Computed values

| Formula | Space group | System | Method | Remark | Result |
|---|---|---|---|---|---|
| Heusler MnNi2Ge | Fm-3m | (110) surface, 6.2 Å film | LDA | - | mean density of states in a window of roughly ±0.2 eV centred on E<sub>F</sub> 0.591 states/eV per atom; spin polarisation of the electronic states near the Fermi level -7.84 %; highest spin magnetic moment among all atomic sites 4.166 μ_B |
| SrAg<sub>2</sub> | - | thin (110)-oriented layer, about 8 Å thick | r2SCAN | - | mean density of states in a window of roughly ±0.2 eV centred on E<sub>F</sub> 0.479 states/eV per atom |
| hexagonal TiAl (titanium aluminide) | P-6m2, #187 | - | LDA | - | mean density of states in a window of roughly ±0.2 eV centred on E<sub>F</sub> 1.259 states/eV per atom; mean magnitude of the group velocity on the Fermi surface 2.916 10⁵ m/s |
| monoclinic TaSnSe<sub>4</sub> | P2/m, #10 | free-standing 2D crystal, 2 layers | optB88-vdW | - | mean density of states in a window of roughly ±0.2 eV centred on E<sub>F</sub> 0.413 states/eV per atom |
| (11-20) rhombohedral AlCu surface | R-3m, #166 | 5.5 Å film | PBEsol | - | mean density of states in a window of roughly ±0.2 eV centred on E<sub>F</sub> 0.455 states/eV per atom |
| orthorhombic NiSi (nickel monosilicide) | Pmmn, #59 | (100) slab, 8.8 Å film | r²SCAN+rVV10 | - | mean density of states in a window of roughly ±0.2 eV centred on E<sub>F</sub> 0.360 states/eV per atom |
| (11-20) hexagonal CoFe surface | P-6m2, #187 | 6.2 Å film | PBE | doubtful | mean density of states in a window of roughly ±0.2 eV centred on E<sub>F</sub> 2.601 states/eV per atom |
| MgCuSn | F-43m | (110) surface, 11.0 Å film | PBE | doubtful | mean density of states in a window of roughly ±0.2 eV centred on E<sub>F</sub> 0.340 states/eV per atom |
| (010) orthorhombic Ta<sub>2</sub>VC<sub>3</sub> surface | Immm, #71 | 6.5 Å film | r2SCAN | - | mean density of states in a window of roughly ±0.2 eV centred on E<sub>F</sub> 0.440 states/eV per atom |
| (110) tetragonal RuCuAl<sub>2</sub> surface | P4/mmm, #123 | 8.7 Å film | PBE | - | mean density of states in a window of roughly ±0.2 eV centred on E<sub>F</sub> 0.442 states/eV per atom |
| tetragonal Fe<sub>2</sub>Mn | I4/mmm, #139 | - | PBEsol | doubtful | mean density of states in a window of roughly ±0.2 eV centred on E<sub>F</sub> 1.143 states/eV per atom; mean magnitude of the group velocity on the Fermi surface 3.231 10⁵ m/s; spin polarisation of the electronic states near the Fermi level -10.56 %; highest spin magnetic moment among all atomic sites 1.497 μ_B |
| AgAl3 | - | (100) film, about 10 Å thick ({111} on the underlying cubic axes), with Sn for the outermost Al | r2SCAN | doubtful | mean density of states in a window of roughly ±0.2 eV centred on E<sub>F</sub> 0.359 states/eV per atom |
| BaPb3 | R-3m | (0001) surface, 5.7 Å film | r2SCAN | - | mean density of states in a window of roughly ±0.2 eV centred on E<sub>F</sub> 0.425 states/eV per atom |
| tetragonal PtNiGeSi | P4mm, #99 | - | PBEsol | - | mean density of states in a window of roughly ±0.2 eV centred on E<sub>F</sub> 0.271 states/eV per atom; mean magnitude of the group velocity on the Fermi surface 5.974 10⁵ m/s; arithmetic mean of the Voigt and Reuss shear moduli 58.73 GPa; Hill Young's modulus E<sub>H</sub> 158.6 GPa; C11 201.2 GPa; C12 170.5 GPa |
| tetragonal CuSn<sub>3</sub>O<sub>4</sub> | I4mm, #107 | free-standing 2D crystal, 2 layers | LDA | - | mean density of states in a window of roughly ±0.2 eV centred on E<sub>F</sub> 0.299 states/eV per atom; highest spin magnetic moment among all atomic sites 0.001 μ_B |
| (010) orthorhombic NbWB<sub>2</sub> surface | Amm2, #38 | 9.6 Å film | PBEsol | - | mean density of states in a window of roughly ±0.2 eV centred on E<sub>F</sub> 0.562 states/eV per atom |
| (11-20) hexagonal LaCu<sub>2</sub> surface | P6/mmm, #191 | 6.4 Å film | PBEsol | - | mean density of states in a window of roughly ±0.2 eV centred on E<sub>F</sub> 0.913 states/eV per atom |
| tetragonal Nb<sub>2</sub>WCrN<sub>2</sub> | P4mm, #99 | - | optB88-vdW | - | mean density of states in a window of roughly ±0.2 eV centred on E<sub>F</sub> 0.334 states/eV per atom |
| WAlN2 | P3m1 | (11-20) surface, 8.9 Å film | PBEsol | - | mean density of states in a window of roughly ±0.2 eV centred on E<sub>F</sub> 0.282 states/eV per atom |
| gupeiite (triiron silicide) | - | (110) slab, 3.9 Å film | LDA | - | mean density of states in a window of roughly ±0.2 eV centred on E<sub>F</sub> 1.189 states/eV per atom; spin polarisation of the electronic states near the Fermi level -32.17 %; highest spin magnetic moment among all atomic sites 2.516 μ_B |
| hexagonal InCu<sub>2</sub>Sb | P-6m2, #187 | - | AM05 | - | mean density of states in a window of roughly ±0.2 eV centred on E<sub>F</sub> 0.292 states/eV per atom; mean magnitude of the group velocity on the Fermi surface 10.31 10⁵ m/s; arithmetic mean of the Voigt and Reuss shear moduli 30.80 GPa; Hill Young's modulus E<sub>H</sub> 82.61 GPa; C11 116.6 GPa; C12 86.72 GPa |
| (111) L12 Ni<sub>3</sub>Fe surface | Pm-3m, #221 | 6.1 Å film | LDA | - | mean density of states in a window of roughly ±0.2 eV centred on E<sub>F</sub> 1.077 states/eV per atom; highest spin magnetic moment among all atomic sites 2.877 μ_B |
| In (indium) | - | thin (001)-oriented layer, about 13 Å thick | PBEsol | doubtful | mean density of states in a window of roughly ±0.2 eV centred on E<sub>F</sub> 0.375 states/eV per atom |
| (110) fcc nickel surface | - | 13.5 Å film | PBEsol | - | mean density of states in a window of roughly ±0.2 eV centred on E<sub>F</sub> 1.728 states/eV per atom; spin polarisation of the electronic states near the Fermi level -79.83 %; highest spin magnetic moment among all atomic sites 0.776 μ_B |